{"formula": "Mo2Nb3Ta2", "sg": "#12", "xc": "r2SCAN", "stiffness coefficient c44 [GPa]": 60.8, "stiffness coefficient c55 [GPa]": 57.1, "stiffness coefficient c66 [GPa]": 76.6, "stiffness coefficient c15 [GPa]": -18.9, "stiffness coefficient c25 [GPa]": -9.0, "stiffness coefficient c35 [GPa]": 22.5}
{"formula": "AlPd5P", "sg": "#123", "xc": "r2SCAN", "stiffness coefficient c11 [GPa]": 257, "stiffness coefficient c12 [GPa]": 174, "stiffness coefficient c13 [GPa]": 130, "stiffness coefficient c33 [GPa]": 288, "stiffness coefficient c44 [GPa]": 69.4, "stiffness coefficient c66 [GPa]": 112}
{"formula": "Ba4AsPO", "sg": "#63", "xc": "r²SCAN+rVV10", "stiffness coefficient c44 [GPa]": 18.0, "stiffness coefficient c55 [GPa]": 36.1, "stiffness coefficient c66 [GPa]": 18.8}
{"formula": "SmOCl", "sg": "P4/nmm", "xc": "r2SCAN", "stiffness coefficient c11 [GPa]": 164, "stiffness coefficient c12 [GPa]": 55.0, "stiffness coefficient c13 [GPa]": 63.4, "stiffness coefficient c33 [GPa]": 98.9, "stiffness coefficient c44 [GPa]": 34.9, "stiffness coefficient c66 [GPa]": 65.8}
{"formula": "FeAl2", "sg": "Fd-3m", "xc": "r2SCAN", "stiffness coefficient c11 [GPa]": 234, "stiffness coefficient c12 [GPa]": 55.5, "stiffness coefficient c44 [GPa]": 54.5}
{"formula": "Cr3P4O14", "sg": "#2", "xc": "r²SCAN+U", "stiffness coefficient c24 [GPa]": -3.1, "stiffness coefficient c25 [GPa]": 9.7, "stiffness coefficient c26 [GPa]": -19.2, "stiffness coefficient c34 [GPa]": -20.2, "stiffness coefficient c35 [GPa]": -12.4, "stiffness coefficient c36 [GPa]": -2.7}
{"formula": "TaCrO4", "sg": "#14", "xc": "r²SCAN+U", "stiffness coefficient c46 [GPa]": -51.7}
{"formula": "Cu2Ba3", "sg": "#164", "xc": "r2SCAN", "stiffness coefficient c11 [GPa]": 32.0, "stiffness coefficient c12 [GPa]": 10.7, "stiffness coefficient c13 [GPa]": 14.9, "stiffness coefficient c33 [GPa]": 27.7, "stiffness coefficient c44 [GPa]": 14.5, "stiffness coefficient c14 [GPa]": -6.2}